DFT results

PBEsol + harmonic transition-state theory on rescaled r2SCAN geometries and vibrations run on TiSi2 (Fddd), N migration by the interstitial mechanism, with a the shortest axis and c the longest, in the fastest direction, along [010], under 1 bar each of NH3 and H2, as if the solution stayed dilute and no compound formed (remark: not checked against measurements) finished: log10 of the permeability in atoms/(m s) (100 °C) = -6.8, log10 of the permeability in atoms/(m s) (400 °C) = 6.8, log10 of the permeability in atoms/(m s) (800 °C) = 13.3
ωB97M-V//r2SCAN+rVV10 run on SiH2Br2-adsorbed α-cristobalite SiO2 (101) surface, 4.9 single silanol groups/nm², molecular adsorbate, areal density 0.61 nm⁻² (remark: the same calculation in r2SCAN+rVV10 missed its lab check) finished: adsorption energy (negative if bound) = -0.48 eV
RPBE//rev-vdW-DF2 run on the reaction CH3NCH2* + O* → CH3NCH* + OH* on Mo(110) (remark: not checked against measurements) finished: reaction energy (each species adsorbed separately) = 0.51 eV
HSE06 ΔSCF on r2SCAN+rVV10 geometries run on hydroxylated (-111) surface of monoclinic HfO2 with 2.3 terminal and 2.3 bridging OH groups per nm², O atom (in C2H7HfNO; bonded to H and Hf) of the adsorbed product of the step (O)2Hf(NMe2)2* + H2O → (O)2Hf(NMe2)(OH)* + HNMe2 (earlier: Hf(NMe2)4 binds at O-H and loses NMe2 as HNMe2, then the grafted group loses NMe2 as HNMe2 to another O-H), adsorbed at a surface density of 0.76 × 10¹⁴ per cm² (remark: not checked against measurements; the product may have lower forms) finished: core-level O 1s binding-energy shift (relative to O bonded to 2 H in gaseous H2O) = -3.29 eV
r2SCAN+rVV10 run on O vacancy in the vicinity of the a-InGaZnO4/a-SiO2 interface (model no. 2), 1.8 Å into the amorphous SiO2 from interface 1, total charge 0, reaction: Si-Si + HF → Si-F + H-Si (remark: one path at one site in one model; may include a change elsewhere in the stack; the reactants have a lower arrangement; not checked against measurements) finished: energy of the initial state relative to the neutral site alone and HF in the gas = -0.47 eV
HSE06 on r2SCAN geometries run on amorphous oxide of In and Ga in the atomic ratio 1:1, Ga atom (with a share of the trapped electrons; neighbours O at 1.89, 1.93 and 1.96 Å; nearest metal In at 2.77 Å; 1.69 Å from the defect) at an O vacancy holding one H (charge -1; as H on metal; the missing O was bonded to 3 In and 1 Ga; nearest metals Ga at 1.7 Å, In at 1.8 Å, In at 2.5 Å, Ga at 3.6 Å and Ga at 3.7 Å) (remark: such values missed their lab check; a learned potential made the glass; metals trap two of the electrons, and in HSE06 such forms are almost never as stable as charge +1) finished: quadrupole coupling C_Q of ⁷¹Ga = -27.6 MHz, field-gradient asymmetry η = 0.11
RPBE ΔSCF on r2SCAN+rVV10 geometries run on 0.25 ML O(fcc)/Ir(111)-(2×2), N atom (bonded to N, and to Ir of the surface) of intact adsorbed N2O, adsorbed at a surface density of 0.98 × 10¹⁴ per cm² (remark: not checked against measurements; at best metastable, as a reacted form is lower) finished: core-level N 1s binding-energy shift (relative to N bonded to N in gaseous N2O, after adding the adsorbate-free surface's work function) = -2.30 eV
PBE0-D3(BJ)//ωB97X-D3(BJ) run on the gas-phase reaction HfCpCl3 + cyclo[NHSiH2NHSiH2] → Hf(NHSiH2NHSiH2(cyclo[CHCHCHCHCH]))Cl3, second reactant: a molecular model of a silazane ring of two Si; surface modeled: silicon nitride (remark: not checked against measurements; another of the model's groups binds in the highest saddle, which may lie too low; a structure keeps a stray imaginary mode) finished: activation enthalpy at 298 K (from separated reactants, singlet path) = 65.1 kJ/mol
HSE06 (partly with r2SCAN force constants) + T-matrix and Boltzmann transport run on cubic indium monoarsenide (F-43m, cubic), S_As, defect charge +1, carrier-phonon scattering not included (remark: the same calculation in r2SCAN missed its lab check on dopants that give free carriers; the defect's scattering is probably a little low) finished: lattice thermal conductivity at 300 K (1e17 defects/cm³) = 27.3 W/(m K), lattice thermal conductivity at 300 K (1e18 defects/cm³) = 27.2 W/(m K), lattice thermal conductivity at 300 K (1e19 defects/cm³) = 26.7 W/(m K), lattice thermal conductivity at 300 K (1e20 defects/cm³) = 23.1 W/(m K), lattice thermal conductivity at 300 K (1e21 defects/cm³) = 13.6 W/(m K)
r2SCAN run on V_O–N complex near the a-HfO2/a-InGaZn4O7 interface, z = 1.0 Å into amorphous HfO2, with z = 0 at interface 1 (remark: one site in one model; the glass itself may hold the carrier; a nearby site is lower; a lower state of another sort isn't counted; includes a wider rearrangement of the stack; the same calculation in HSE06 missed its lab check) finished: transition level above valence band of amorphous InGaZn4O7 (+3/+2) = 0.46 eV
DD-PBE0 run on holes self-trapped as a peroxide in the +2 charge state in amorphous indium zinc oxide (In:Zn atomic ratio 1:2) (remark: a learned potential made the glass; not checked against measurements, and a related check on crystals missed) finished: standard deviation over sites at the top of the valence band of the transition level (+2/0) = 0.15 eV, standard deviation over sites at the top of the valence band of the transition level above valence band (+2/0) = 0.09 eV
HSE06 ΔSCF run on monoclinic HfO2(001)/amorphous SiO2 stack, O atom (bonded to 1 H at 0.98 Å and 3 Hf at 2.13 to 2.55 Å; bonded to the added H; 3.1 Å into the monoclinic HfO2 from the interface) at an O vacancy with added 2 H (charge +4; 1.6 Å into the monoclinic HfO2 from the interface) in a stack (remark: atoms' shifts narrowly missed their lab check; one small model of the interface; the passivant doesn't stay bonded at the defect) finished: core-level O 1s binding-energy shift (relative to the same atom without the defect) = 3.47 eV
r2SCAN run on InGaZnO4 in the amorphous phase, O atom (bonded to 1 Ga and 2 Zn; 3.90 Å from the defect) at an O vacancy holding one H (charge -1; as H on metal; the missing O was bonded to 3 In and 1 Zn; nearest metals Zn at 1.6 Å, In at 1.9 Å, In at 2.4 Å, In at 2.4 Å and Ga at 3.5 Å) (remark: not checked against measurements; a learned potential made the glass; metals trap two of the electrons, and in HSE06 such forms are almost never as stable as charge +1; without the cell's charged background, about 0.2 eV higher per unit of positive charge; with the core hole its sign may differ) finished: initial-state O 1s binding-energy shift (relative to its element's mean in the defect-free film) = -0.41 eV, initial-state O 1s binding-energy shift (relative to the same atom without the defect) = -0.13 eV
ωB97M-V/C-PCM//B3LYP-D4 run on F⁻-induced scission of the In–O bond of In(OH)2(H2O)-OSi(OH)3 (a model cluster for In silicate) in water, pathway with the entering group first bound to the metal, at 1 M etchant with 3 more explicit waters (remark: this method missed its lab check; the change with temperature is unreliable; the metal has fewer neighbors than in many solids, so may react far more easily than its film; the metal may hold too few waters; ωB97M-V's barriers on metals are below measured ones; forms with a further bridge, which can be much lower, were left out) finished: log10 of the Eyring rate per bond in s⁻¹ (80 °C, 1 mol/L of etchant) = 7.7
CCSD(T)//PBE0-D3(BJ) run on gas-phase reaction Mo(iBu)Cl5 → MoCl5 + iBu finished: bond dissociation enthalpy at 298 K = 84.9 kJ/mol
optB88-vdW//rev-vdW-DF2 run on the reaction Ru(acac)2(CO)2* → Ru(acac)2(CO)* + CO* on Ru(0001), acac: acetylacetonate (remark: this method puts whole depositions too far uphill) finished: reaction energy (each species adsorbed separately) = -1.33 eV
harmonic transition-state theory on RPBE//rev-vdW-DF2 run on the reaction Al(C2H5)Cl2* → Al(C2H5)Cl* + Cl* on Al/Sc-terminated Al3Sc(111) finished: log10 of the forward rate constant in s⁻¹ (200 °C) = 12.0, log10 of the forward rate constant in s⁻¹ (300 °C) = 12.1, log10 of the forward rate constant in s⁻¹ (400 °C) = 12.2, log10 of the backward rate constant in s⁻¹ (300 °C, per site at unit coverages) = 9.6, log10 of the reaction probability per collision from the gas (300 °C) = -0.1
B3LYP-D4/C-PCM with 12 explicit outer waters run on [Co(C3H3NS)(H2O)5]²⁺ in aqueous solution, octahedral, quartet, ligand bound by 1 ring N; ligand, in any protonation state: thiazole finished: mean bond length from Co to the ligand's ring N = 2.136 Å, mean bond length from Co to water = 2.140 Å, number of hydrogen bonds donated to the outer waters = 9, number of hydrogen bonds accepted from the outer waters = 2
rev-vdW-DF2 run on TaBr5 adsorbed on Al-terminated Al3Ta(110) precovered with 7.2 Br per nm², lateral cell area: 1.4 nm² (remark: the surface itself rearranges; may include a further rebuilding of the surface) finished: longest Ta-Br bond length within the adsorbate = 2.50 Å
transition-state theory on rev-vdW-DF2//r2SCAN+rVV10 run on clean Si(001)-(2×1) with a single subsurface P dopant atom just under the site, reaction PH3(g) → PH2* + H* (dissociative adsorption) at the two atoms of one dimer (bare Si and bare Si), lateral cell area of 2.36 nm² (remark: r2SCAN+rVV10 missed its lab check on barriers; the adsorbed state is at another site) finished: log10 of the rate constant of crossing the barrier in s⁻¹ (from the adsorbed state, 400 °C) = 7.4, log10 of the rate constant of crossing the barrier in s⁻¹ (from the adsorbed state, 600 °C) = 8.4, log10 of the rate constant of crossing the barrier in s⁻¹ (from the adsorbed state, 800 °C) = 9.1, log10 of the rate constant of crossing the barrier in s⁻¹ (from the adsorbed state, 1000 °C) = 9.6
ωB97M-V/SMD//B3LYP-D4 run on aqueous reaction HOOCCOOH + Ga(OH)2(OGa(OH)2(H2O))(H2O) → Ga(OH)2(OC(O)(C(O)(OH)))(H2O) + Ga(OH)3(H2O), 1 M undissociated species in pure water, implicit solvent only (remark: checked against only a few measurements) finished: Gibbs energy of reaction at 25 °C = 13.2 kJ/mol, electronic energy of reaction = 14.6 kJ/mol
HSE06-D3(BJ)//r2SCAN+rVV10 run on β-Si3N4(10-10) with 4.5 NH2 and 4.5 NH per nm², etch step (*N)3Si(NH2) + HF(g) → (*N)3SiF + NH3(g) (HF replacing NH2), 1.32 nm² cell (remark: r2SCAN+rVV10 missed its lab check on barriers; a higher saddle may lie on the way; the saddle covers only a later part of the step) finished: activation barrier (from the adsorbed state) = 1.18 eV, transition-state energy (relative to the separated reactants) = 0.38 eV
RPBE//rev-vdW-DF2 run on reaction Mo(N(CH3)2)2(NH2)* → Mo(N(CH3)2)2* + NH2* on Mo/N-terminated β-Mo2N(001) finished: activation barrier from the adsorbed reactant = 1.17 eV
PBEsol run on Si on the Ru site at the coincidence interface between RuAl(110) and Ta-terminated TaN(0001) in the WC structure, area per solute 1.51 nm², supercell with 6:10 surface cells, rotation angle 24.7°, in-plane strains in TaN of 1.6% and -0.5% (remark: the same calculation in r2SCAN missed its lab check; an idealized interface, with no sites tried inside the TaN; a lower, rearranged form isn't counted; the conductor would break within itself first) finished: Rice-Wang change in the work of separation per solute atom (negative if embrittling) (solute on the TaN fracture surface) = -0.14 eV